Calculated properties

rev-vdW-DF2 run on In2Sb3GaTe9 (Cm) finished: ΔEf = -0.17 eV atom⁻¹
r²SCAN run on MnCrTa4 (Amm2, No. 38) (remark: doubtful: a missing or small moment may come from starting with too little spin, or none) finished: ΔEf = 0.08 eV atom⁻¹
HSE06 run on WCrB2 (I41md) (remark: doubtful: it includes the strain energy of another functional's geometry) finished: ΔEf = -0.20 eV atom⁻¹
r²SCAN+D3(BJ) run on BiRhBr6 (C2) finished: ΔEf = -0.87 eV atom⁻¹